Simulation summary

dissociation step *Rh(CH2CHCH2)(CO) → *Rh(CH2CHCH2) + *CO on the (111) facet of Rh by harmonic transition-state theory on rev-vdW-DF2 (remark: this method missed its lab check on barriers; an earlier saddle may be higher) => log10 of the forward rate coefficient in s⁻¹ at 200 °C 10.6, log10 of the forward rate coefficient in s⁻¹ at 300 °C 11.0, log10 of the forward rate coefficient in s⁻¹ at 400 °C 11.2, log10 of the site-normalized backward rate constant in s⁻¹ at unit coverages, 300 °C 11.4
aniline adsorbed on bare amorphous InGaZnO4, molecularly adsorbed at 0.86 per nm² by rev-vdW-DF2//r²SCAN+rVV10 (remark: not checked against measurements; one small patch, and a learned potential made the glass) => energy of adsorption, negative when adsorption is favorable -1.73 eV
ordered Ga0.125Al0.875N (Cm), Mg_Al center, ordered alloy, Wyckoff position 2a, coordinated by 4 N at an average distance of 1.90 Å by DFT (r2SCAN) => r_min(Mg–N), charge state q = 0 1.99 Å, Δr(Mg) from the lattice site, q = 0 0.10 Å
silicon (001) (clean, 2x1 reconstruction), band of the umbrella of CH3 bonded to Si (one mode per cell) at the reacting site after the step SiH3CH3(g) → SiH2CH3* + H* (at neighbouring atoms of two dimers in one row (bare Ge and bare Ge)), 2.4 nm² surface cell by DFT (PBEsol) (remark: the product may have lower forms) => vibrational frequency in the harmonic approximation 1204 cm^-1
initially bare CoSi2(111), ending in a Si-Co-Si trilayer, after adsorbing 12.8 H per nm², reaction H(g) → H(surface), 1.10 nm² cell by rev-vdW-DF2//r²SCAN+rVV10 (remark: not checked against measurements) => integral reaction energy at this coverage, averaged from zero coverage -2.74 eV
antipolar orthorhombic (Pbca) Hf0.5Zr0.5O2 with Y on 6.25% of the cation sites and compensating vacancies on 1.56% of the O sites, clamped to the polar phase's (111) plane at +2% biaxial strain, in its own lowest orientation, one quasi-random Hf15Zr15Y2O63 cell by DFT-LDA (remark: not checked against measurements) => calculated band-gap energy (counting any defect levels) 3.58 eV
pristine ruthenium (0001) substrate, C atom (in C14H17Ru; bonded to H, 2 C and Ru; one of 5 alike) of the adsorbed product of the step Ru(EtCp)2 → C14H17Ru* + H* (Ru(EtCp)2 dissociates at a C-H bond of an ethyl's CH3), at a coverage of 0.99/nm² by r²SCAN on r²SCAN+rVV10 geometries (remark: the product may have lower forms; the hole is probably overscreened in this small cell; a charge-transfer final state, so the main line may lie higher) => C Bader charge (core-hole state, incl. hole charge) -1.23 e, core-hole-induced increase in the adsorbate's Bader electron count (overestimates CT) 0.75
o-HfO2 (Pca21), v_O center, 4-coordinate O site, mean O–Hf bond length 2.18 Å, spin-only moments 1 μB (charge +1) and 0 μB (charge 0), charge +1 in a higher-lying local minimum by DFT (r2SCAN) => mass-weighted displacement ΔQ between charge states +1 and 0 3.14 amu^½ Å, largest atom displacement on changing charge state, +1/0 0.11 Å
SiMe3(OH) adsorbed on α-cristobalite SiO2(101) with 2.4 OSiMe3 and 2.4 OH per nm², molecularly adsorbed at 0.61 per nm² by r²SCAN+rVV10 (remark: distant slab atoms move, so it may depend on the cell's size; one of several forms of this termination) => sum of the net atomic Bader charges over the adsorbate 0.02 e, adsorption-induced change in vacuum level, ΔE_vac -0.04 eV
an O vacancy with added H near the interface of amorphous Al2O3 on amorphous InGaZn4O7, 0.2 Å into the amorphous InGaZn4O7 from interface 2 by hybrid DFT (HSE06) (remark: one site in one model; a lower structure may be missing; the passivant doesn't stay bonded at the defect; includes a wider rearrangement of the stack; not checked against measurements) => energy of reaction for passivation, atoms referenced to H2 molecules, Fermi energy at midgap of a-InGaZn4O7 (negative = exothermic) -2.15 eV
clean AlN(10-10), F atom (bonded to Al of the surface) of reacted HF (split into F (on Al) and H (on N)), at a coverage of 1.08/nm² by r²SCAN ΔSCF on r²SCAN+rVV10 geometries (remark: not checked against measurements; other products may be lower) => F 1s core-level shift (CLS) from the line of F bound to H in gas-phase HF -5.06 eV, F 1s initial-state shift vs. H-bound F in HF(g) -2.15 eV, screening contribution to the F 1s binding energy shift with respect to F bound to H in gaseous HF -2.91 eV
Ag (Fm-3m), freestanding 1.85-nm-thick (100)-oriented thin film, thickness of 9 atomic planes by PBEsol + non-self-consistent spin-orbit coupling on rescaled r²SCAN geometries => DOS at EF 0.264 states/(eV atom)